Computed values

formula  symmetry  functional  remark  mean electron effective mass [m_e]
Bi1 Mg4 P2 Rb1  R-3m, rhombohedral  DFT (r2SCAN)  -  0.15
Ca6S5  C2/m  r2SCAN+D4  doubtful  0.59
CuCd<sub>2</sub>AlS<sub>4</sub> (copper cadmium aluminum sulfide)  I-4, tetragonal  DFT (PBEsol)  -  0.15
FrScO<sub>2</sub> (francium scandium oxide)  P6<sub>3</sub>/mmc, hexagonal  DFT (r2SCAN)  -  0.40
ordered Sn<sub>0.5</sub>Si<sub>0.5</sub>O<sub>2</sub>  C222<sub>1</sub>, orthorhombic  PBEsol+U  -  0.55
CaNbOsGa intermetallic  F-43m, cubic  MN15-L  -  0.16
BaSbBiO6  P312  MS-PBEl  -  0.53
SnGeSi2O8  C2/m  DFT (PBEsol)  -  0.30
TaRuBi intermetallic  F-43m, cubic  r2SCAN+rVV10  -  0.21
PbZnS<sub>2</sub> (lead zinc sulfide)  Pmn2<sub>1</sub>, orthorhombic  DFT (r2SCAN)  -  0.49
Zn6MgS6Se  R3m  DFT (PBEsol)  -  0.16
HfTi<sub>2</sub>Pt<sub>4</sub>Sb<sub>4</sub> (hafnium titanium platinum antimonide)  I-42m, tetragonal  BEEF-vdW  -  0.82